Simulation summary

Q: What does r2SCAN give for intermetallic La4Fe2Sn5 (P-1)?
A: The cell volume per atom is 27.4 Å³/atom.

Q: What does r2SCAN with spin–orbit coupling give for KNbO2F2 (P2_1/m)?
A: The hole-band spin splitting is 0.00 meV, the α (VB spin splitting) is 0.00 eV Å, the energy separation of the spin-split conduction bands is 0.00 meV and the k-linear conduction-band spin-splitting coefficient is 0.00 eV Å.

Q: What does HSE06 give for C10H16N2S2 (C2/c)?
A: The calculated lowest direct bandgap is 4.06 eV and the calculated fundamental gap including spin–orbit effects is 4.05 eV.

Task: estimate the r2SCAN result for intermetallic TmRuGa3 (Pm-3m).
Answer: rigidity modulus 65.6 GPa, Young's modulus 168 GPa, Poisson ratio 0.28, mass density 9.41 g/cc, bulk modulus 126 GPa and universal anisotropic index 0.64